## GaIrTa [P-6m2]
r²SCAN results
ΔEf: -0.6 eV per atom

## HfGaNaBr6 [P-31c]
r2SCAN+rVV10 results
ΔEf: -1.4 eV per atom

## MnGaGe [I4/mmm]
r²SCAN results
ΔEf: -0.1 eV per atom

## Pt2Pd8Te [C2/m]
r²SCAN results
ΔEf: -0.1 eV per atom

## GaMgLa2Se5 [Cmc21]
r2SCAN+rVV10 results
ΔEf: -1.7 eV per atom

## VHgF6 [R-3]
r²SCAN results
ΔEf: -2.6 eV per atom

## CsCuAuS2 [Cmme]
r2SCAN+rVV10 results
ΔEf: -0.6 eV per atom

## NpBeP [P63/mmc]
r²SCAN results
ΔEf: -0.9 eV per atom

## Hf2Cu2Be15 [R-3m]
r²SCAN results
ΔEf: -0.2 eV per atom

## CuTa5 [C2/m]
r²SCAN results
ΔEf: 0.1 eV per atom

## Sn2Co3La [P63/mmc]
r²SCAN results
ΔEf: -0.2 eV per atom

## NH4LiBeF4 [Pna21]
r²SCAN results
ΔEf: -2.1 eV per atom

## NiKCl3 [P63/mmc]
r2SCAN+U results
ΔEf: -1.5 eV per atom

## Ti2CaF10 [C2]
r²SCAN results
ΔEf: -3.8 eV per atom

## SnClF3 [R-3]
r2SCAN+rVV10 results
ΔEf: -2.2 eV per atom

## Np2O(PO4)2 [Cmce]
r2SCAN+U results
ΔEf: -3.1 eV per atom

## GaAg2Sr2 [C2/m]
r²SCAN results
ΔEf: -0.3 eV per atom

## PuMnAg2O6 [P-1]
r2SCAN+U results
ΔEf: -1.6 eV per atom

## RbLaCuO3 [C2/m]
r²SCAN results
ΔEf: -2.2 eV per atom

## V4OF11 [C2]
r2SCAN+U results
ΔEf: -3.1 eV per atom

## MnZrSe4 [P2/m]
r2SCAN+rVV10 results
ΔEf: -1.1 eV per atom

## Zn3Ag4Sr2 [Fmmm]
r²SCAN results
ΔEf: -0.2 eV per atom

## Ir7Mg4Sb6 [Im-3m]
r²SCAN results
ΔEf: -0.4 eV per atom

## NiMgF5 [C2/c]
r2SCAN+U results
ΔEf: -2.7 eV per atom

## Y3Mg2RhIr2Zn [Amm2]
r²SCAN results
ΔEf: -0.7 eV per atom

## Ag2CeLaSb4 [P4mm]
r2SCAN+rVV10 results
ΔEf: -0.8 eV per atom

## Al3Ti2Zr3 [P63/mcm]
r²SCAN results
ΔEf: -0.4 eV per atom

## Cd3Nb [Pm-3m]
r²SCAN results
ΔEf: 0.1 eV per atom

## CuAgLiCl4 [Imma]
r2SCAN+U results
ΔEf: -1.1 eV per atom

## Cu2MnGeTe4 [I-42m]
r2SCAN+rVV10 results
ΔEf: -0.2 eV per atom

## RbLiPuBr5 [C2/c]
r2SCAN+rVV10 results
ΔEf: -1.9 eV per atom

## ThMn12-type Co12Y
r²SCAN results
ΔEf: 0.0 eV per atom